hydroxylated monoclinic HfO2(-111), with 2.3 terminal OH and 2.3 bridging OH per nm², Cl atom (in Cl4Mo; bonded to Mo, and to Hf of the surface; Cl-Mo 2.50 Å, Cl-surface Hf 2.68 Å; one of 2 alike) of the adsorbed product of the step O-H* + MoCl5 → O-MoCl4* + HCl, coverage 0.76 per nm² | PBEsol ΔSCF on r2SCAN+rVV10 geometries (remark: its lab check passed, but had no case like this; the product may have lower forms) | Cl 2p3/2 BE (vs. E$_{vac}$ of the adsorbate-free surface, one-point calibration to experiment) 203.72 eV
bare Rh(111), Cl atom (in Cl3Si; bonded to Si, and to Rh of the surface; one of 2 alike) of reacted SiCl4 (split into Cl3Si (on Rh) and Cl (on Rh)), coverage 1.01 per nm² | RPBE ΔSCF on r2SCAN+rVV10 geometries (remark: its lab check passed, but had no case like this; other products may be lower) | Cl 2p3/2 BE (vs. E$_{F}$, one-point calibration to experiment) 199.07 eV
Ir(111), with a quarter layer of O in fcc hollows (2×2), Cl atom (bonded to Ir of the surface) of adsorbed atomic Cl, coverage 0.98 per nm² | PBEsol ΔSCF on r2SCAN+rVV10 geometries | Cl 2p3/2 BE (vs. E$_{F}$, one-point calibration to experiment) 197.01 eV
β-Si$_{3}$N$_{4}$(0001) surface with 6.0 NH$_{2}$ and 6.0 NH groups per nm², Cl atom (in Cl2H2HfN; bonded to Hf; accepting an H bond from N; one of 2 alike) of the adsorbed product of the step N-HfCl3* + NH3 → N-HfCl2(NH2)* + HCl (earlier: HfCl4 binds at N-H and loses Cl as HCl), surface coverage 0.67 nm⁻² | HSE06 ΔSCF on r2SCAN+rVV10 geometries (remark: its lab check passed, but had no case like this; the product may have lower forms) | Cl 2p3/2 BE (vs. E$_{vac}$ of the adsorbate-free surface, one-point calibration to experiment) 201.54 eV